Computed values

Task: estimate the HSE06 on r2SCAN geometries result for a Ga atom (bonded to 4 O; 2.70 Å from the defect) at interstitial H (charge +1; as a hydroxyl; nearest metals Ga at 2.3 Å, In at 2.6 Å, In at 2.6 Å, Ga at 2.7 Å and Ga at 2.7 Å) in amorphous InGaO_x (In/Ga = 1/2) (remark: such values missed their lab check; a learned potential made the glass).
Answer: quadrupole coupling C_Q of ⁷¹Ga -14.6 MHz

Task: estimate the r2SCAN ΔSCF on r2SCAN+rVV10 geometries result for a surface Al atom (bonded to 3 N and F; 1.8 Å below the adsorbate-free surface's top heavy atom) beside intact adsorbed H2O on (0001) surface of AlN with three fluorine atoms for every four outermost aluminum atoms (adsorbate coverage of 1.00 per nm²) (remark: its lab check passed, but had no case like this; the slab has an unscreened polarization field; the slab's own field lowers the top's lines by roughly 0.55 eV against the substrate's; a bond of the surface opens).
Answer: core-level Al 2p3/2 binding-energy shift (relative to the substrate's own line) 1.00 eV and initial-state part of the Al 2p3/2 shift (relative to the substrate's own line) 0.72 eV

Task: estimate the DFT (r2SCAN) result for the S_O–S_O complex in alpha-quartz silica (ground-state structure at each charge state q) (remark: the supercell may bias an open shell's anisotropy; not checked against measurements).
Answer: slope of the formation energy with tensile biaxial strain in the (001) plane (charge +1, Fermi level at the valence band top) -127 meV/%, slope of the formation energy with tensile strain under uniaxial stress along [100] (charge +1, Fermi level at the valence band top, minimum over orientations) -57 meV/% and slope of the formation energy with tensile strain under uniaxial stress along [100] (charge +1, Fermi level at the valence band top, maximum over orientations) -44 meV/%

Q: What does HSE06-D3(BJ)//r2SCAN+rVV10 give for the reaction Hf* + 4 F* + HCl(g) → Hf vacancy + HfF3Cl(g) + HF(g) at a top Hf atom (originally bonded to 6 F) on HfF4(-111) (1.78 nm² cell) (remark: r2SCAN+rVV10 missed its lab check on which materials etch)?
A: The overall reaction energy per atom removed is 2.92 eV.

Task: estimate the binary-encounter-Bethe (BEB) theory on G0W0 levels//ωB97X-D3(BJ) result for gaseous CH2Ph (name: benzyl radical) (remark: this method missed its lab check).
Answer: peak total electron-impact ionization cross section 17.0 Å²

Q: What does rev-vdW-DF2 give for migration of the N atom deeper into ScSi at its Sc-terminated (010) surface (c < a < b setting, N overlayer of 10.3 nm⁻² (6/cell), least-bound adatom moving from its lowest-energy surface site to its lowest-energy site at depth ≤ 2.15 Å, the rest remaining on the surface) (remark: not checked against measurements)?
A: The overall barrier (without zero-point energy) is 1.71 eV, the zero-point correction to the barrier is -0.02 eV and the rate prefactor (300 °C) is 7.2e+12 s⁻¹.

Q: What does rev-vdW-DF2 give for the band of the bend of NH bonded to Mo and Si (mixed with the Mo-N stretch of N bonded to C and Mo; one mode per cell) at the reacting site after the step N-H* + Mo(NtBu)2(NMe2)2 → N-Mo(NtBu)2(NMe2)* + HNMe2 on β-Si3N4(0001) with 6.0 NH2 and 6.0 NH per nm² (1.5 nm² cell) (remark: such values missed their lab check in r2SCAN+rVV10; the product may have lower forms)?
A: The harmonic wavenumber is 1100 cm-1.

Task: estimate the ωB97M-V/C-PCM//B3LYP-D4 result for the aqueous cleavage of the Si-N bond of Si(NH2)3-NHSiH3 (a cluster model of silicon nitride) by water (helped by H3PO4) (3 further explicit waters, etchant at 1 mol/L, associative path) (remark: this method missed its lab check; in ωB97M-V/SMD it lies below a neighboring minimum, so is no barrier from that side).
Answer: Gibbs energy of the third transition state relative to the separated reactants (H transfer, 25 °C) -29.8 kJ/mol

Task: estimate the r2SCAN ΔSCF result for a Zn atom (neighbours O at 1.93, 1.97, 2.06 and 2.09 Å; nearest metal Zn at 3.01 Å; 2.94 Å from the defect) at an O vacancy (charge +2; the missing O was bonded to 4 Zn; nearest metals Zn at 1.5 Å, Zn at 1.9 Å, Zn at 2.8 Å, Zn at 2.9 Å and Zn at 3.0 Å) in amorphous InZnO_x (In/Zn = 1/3) (remark: not checked against measurements; a learned potential made the glass; includes a lasting rearrangement of the glass; without the cell's charged background, about 0.2 eV higher per unit of positive charge).
Answer: core-level Zn 2p binding-energy shift (relative to its element's mean in the defect-free film) 0.15 eV

Q: What does LAK on r2SCAN geometries give for an In atom (bonded to 5 O; 3.14 Å from the defect) at interstitial H (charge +1; as a hydroxyl; nearest metals In at 2.7 Å, In at 2.7 Å, In at 2.9 Å, Zn at 3.1 Å and In at 3.1 Å) in amorphous mixed oxide of indium, gallium and zinc in the atomic proportions 10:1:1 (remark: such values missed their lab check, which had only other elements; a learned potential made the glass)?
A: The quadrupole coupling C_Q of ¹¹⁵In is 151 MHz.

Task: estimate the RPBE result for the Si dangling bond with one back bond each to Ge, O and Si near the SiO2/Si0.5Ge0.5(001) interface (Si0.5Ge0.5 strained to Si) (0.7 Å into the Si0.5Ge0.5 from interface 2, total charge 0, reaction: Si• + HF → Si-F + H) (remark: one path at one site in one model; the released atom ends up bonded, not free; an end point may not be fully relaxed; more than one step, with one saddle converged; the path dips below its end; not checked against measurements).
Answer: reverse barrier 1.09 eV

Q: What does DD-PBE0 on HSE06 geometries give for the point defect W_Si in 3C-silicon carbide (3C polytype, charge 0, spin 1, about Td symmetry, nucleus: W with 4 C at 2.03 Å, part of the defect and with the most spin) (remark: transition-metal guests' couplings missed their lab check; much of the isotropic part may be the PAW potential's error; the PAW potential made test molecules' isotropic parts too large; the orbital term is left out, and may be large; the isotropic part lacks core polarization)?
A: The isotropic ¹⁸³W hyperfine coupling a is -98.0 MHz.

Q: What does DD-PBE0 on HSE06 geometries give for W on Ge's site in rutile GeO2 (space group P42/mnm) (charge +1, spin 1/2, about D2h symmetry, nucleus: Ge with 6 O at 1.87 to 1.94 Å, 3.47 Å from the atom with the most spin, mean of 4 alike)?
A: The quadrupole coupling eQVzz/h of ⁷³Ge is 18.6 MHz and the net spin on the atom (in its Voronoi cell) is 0.005 electrons.

Q: What does ωB97M-V/SMD//B3LYP-D4 give for the aqueous cleavage of the P-O bond of PO(OH)2-OSi(OH)3 (a cluster model of phosphosilicate glass) by HF (3 further explicit waters, etchant at 1 mol/L, associative path) (remark: this method missed its lab check; the change with temperature is unreliable)?
A: The log10 of the Eyring rate per bond in s⁻¹ (80 °C, 1 mol/L of etchant) is -5.0.

Task: estimate the r2SCAN+rVV10 result for a rearranged form of fluorinated α-Al2O3(1-102), with terminal F and bridging F, after adsorbing 6.6 HF per nm² (surface area of 1.22 nm² per cell) (remark: a rebuilt layer, which a real surface needn't reach; from a provisional projection).
Answer: mean F-Al ICOHP (added F bonded to 1 Al and 1 H) -5.43 eV, mean F-Al bond order ICOBI (added F bonded to 1 Al and 1 H) 0.40, mean F-H ICOHP (added F bonded to 1 Al and 1 H) -5.63 eV and mean F-H bond order ICOBI (added F bonded to 1 Al and 1 H) 0.39

Task: estimate the r2SCAN ΔSCF on HSE06 geometries result for an O atom (bonded to 3 Al at 1.76 to 2.08 Å; 2.8 Å from the defect's centre; 5.1 Å into the amorphous Al2O3 from the interface at the Ga face (0001) of Al0.25Ga0.75N) at an O vacancy (charge 0; 3.6 Å into the amorphous Al2O3 from the interface at the Ga face (0001) of Al0.25Ga0.75N) in a stack of Al2O3/Al0.25Ga0.75N(0001) interface (remark: atoms' shifts narrowly missed their lab check; one small model of the interface; the glass has partly ordered).
Answer: core-level O 1s binding-energy shift (relative to the mean line inside the amorphous Al2O3 without the defect) -0.71 eV

Q: What does PBEsol on HSE06 geometries give for Pb on Zn's site in wurtzite ZnO (space group P63mc) (charge +1, spin 1/2, about C3v symmetry, nucleus: Pb with 4 O at 2.17 to 2.19 Å, part of the defect and with the most spin)?
A: The net spin on the atom (in its Voronoi cell) is 0.182 electrons.

Task: estimate the HSE06//r2SCAN+rVV10 result for the reaction H(g) → H(surface) on bare GaAs(110) following hydrogen adsorption, 4.4 × 10¹⁴ cm⁻² H added (surface area of 1.35 nm² per cell) (remark: r2SCAN+rVV10 missed its lab check on metals).
Answer: mean reaction energy (from zero up to this coverage) -2.40 eV

Task: estimate the r2SCAN+rVV10 with HSE06 band edges result for the point defect Ta_i in cristobalite-like germanium diselenide (space group I-42d) (remark: a lower state may be missing; spin-orbit coupling matters here, and is left out; less sure for a partly filled d or f shell; a charge may not be stable).
Answer: transition level above valence band (+2/+1) 0.99 eV, transition level below conduction band (+2/+1) 1.38 eV, transition level above valence band (+1/0) 1.19 eV, transition level below conduction band (+1/0) 1.18 eV, transition level above valence band (-2/-3) 2.11 eV and transition level below conduction band (-2/-3) 0.27 eV

Q: What does rev-vdW-DF2 give for the reaction Cu(hfac)2(g) + 4 O2(g) + 2 NH3(g) → Cu(s) + Hhfac(g) + 5 CO2(g) + N2(g) + 6 HF(g) (Hhfac: hexafluoroacetylacetone (enol), hfac: hexafluoroacetylacetonate) (remark: this method missed its lab check, putting depositions too far uphill)?
A: The electronic reaction energy is -18.60 eV, the reaction free energy with each gas at 1 bar (200 °C) is -23.03 eV, the reaction free energy with each gas at 1 bar (300 °C) is -23.89 eV and the reaction free energy with each gas at 1 bar (400 °C) is -24.76 eV.

Q: What does PBEsol on r2SCAN geometries give for the point defect Mo_Zr in orthorhombic zirconium disilicide (ZrSi2) (space group Cmcm) (remark: not checked against measurements)?
A: The solution energy (against bulk Mo and bulk Zr) is 2.18 eV.

Task: estimate the DFT (r2SCAN) result for antipolar orthorhombic (Pbca) HfO2 doped with 12.5 cat.% Ti (epitaxial constraint: polar phase (111), biaxial strain 0%, orientation of lowest energy for this phase, 1 SQS, Hf28Ti4O64) (remark: not checked against measurements).
Answer: shortest edge of the pseudocubic cell 4.974 Å, middle edge of the pseudocubic cell 5.034 Å and longest edge of the pseudocubic cell 5.214 Å

Q: What does r2SCAN+rVV10 give for the reaction InMe3 → InMe2* + Me* (dissociative adsorption) on bare Ta(110) surface (A = 1.23 nm² per surface cell)?
A: The zero-point correction to the activation barrier (from the adsorbed state) is -0.02 eV, the zero-point correction to the transition-state energy (relative to the separated reactants) is -0.07 eV, the zero-point correction to the adsorption energy before reaction is -0.06 eV and the zero-point correction to the reaction energy (from the separated reactants to the product) is -0.05 eV.

Q: What does PBEsol at r2SCAN's lattice give for Nb on Hf's site next to Si on Hf's site in monoclinic HfO2 (space group P21/c) (charge 0, C1 symmetry, local vibrational mode: the highest of 2, mainly a stretch of O-Si) (remark: its lab check passed, but had no case like this)?
A: The harmonic wavenumber is 911 cm-1.